The (1 1 0) surface plane of VCrRuGa (space group #216) (6.3 Å thick) was studied in SCAN+rVV10 (remark: doubtful), where its density of states N(E) averaged over approximately E_F ± 0.2 eV equals 0.675 states/eV per atom, its spin polarization ratio near the Fermi energy equals 8.71 % and its largest on-site spin moment equals 3.544 Bohr magnetons.